Simulation summary

- SbF(OH)5⁻ (aq), singlet state, octahedral geometry: B3LYP-D4/C-PCM with 12 explicit outer waters Sb–F bond length (avg.) 1.991 Å, Sb–O(H) bond length (avg.) 2.008 Å, number of H-bonds donated to outer-shell waters 4, n_HB accepted from outer-shell waters 7